Computed values

Calculations on cubic Ti₆PtGa (No. 200) with r²SCAN yield a density of states within about 0.2 eV of the Fermi energy of 1.154 states/eV per atom.

With MS1, we obtain for LiRh2Si (Fm-3m) a density of states within about 0.2 eV of the Fermi energy of 0.221 states/eV per atom and an average Fermi velocity of 9.765 10⁵ m/s.

Calculations on WRh4 (I4/m) with AM05 yield a density of states within about 0.2 eV of the Fermi energy of 1.147 states/eV per atom.

With optPBE-vdW, we obtain for orthorhombic TaAl₂ (No. 59) a density of states within about 0.2 eV of the Fermi energy of 0.513 states/eV per atom.

With BEEF-vdW, we obtain for FeCo2Mg4 (I4/mmm) (on the lattice of FeCo2Al4) a density of states within about 0.2 eV of the Fermi energy of 0.944 states/eV per atom, a spin polarisation of the electronic states near the Fermi level of -74.54 % and a largest atomic spin magnetic moment of 1.819 Bohr magnetons.

With LDA (VWN), we obtain for YPt3P (P4mm) (-3% biaxial strain in the (001) plane) a density of states within about 0.2 eV of the Fermi energy of 0.378 states/eV per atom.

With DFT-LDA, we obtain for tetragonal NiCuAs (No. 129) (using the NiZnAs cell parameters) a density of states within about 0.2 eV of the Fermi energy of 0.708 states/eV per atom.

Calculations on tetragonal NbPd₂ (No. 139) with r²SCAN yield a density of states within about 0.2 eV of the Fermi energy of 0.619 states/eV per atom and an average Fermi velocity of 3.648 10⁵ m/s.

With AM05, we obtain for orthorhombic IrPtSi₂ (No. 31) a density of states within about 0.2 eV of the Fermi energy of 0.133 states/eV per atom.

With SOGGA, we obtain for tetragonal TiVC (No. 129) a density of states within about 0.2 eV of the Fermi energy of 0.760 states/eV per atom.

Calculations on tetragonal BaAl₂AgGe (No. 107) with r²SCAN yield a density of states within about 0.2 eV of the Fermi energy of 0.241 states/eV per atom, a direction-averaged ωp of 3.892 eV, an ωp (basal plane) of 4.669 eV, a free-carrier plasma energy in the c direction of 1.357 eV, a ρ0λ averaged over transport directions of 24.93 10⁻¹⁶ Ω m² and a ρ0λ within the basal plane of 17.34 10⁻¹⁶ Ω m².

Calculations on Ca6Mg2C (Fm-3m) with DFT-LDA (remark: doubtful) yield a density of states within about 0.2 eV of the Fermi energy of 0.965 states/eV per atom.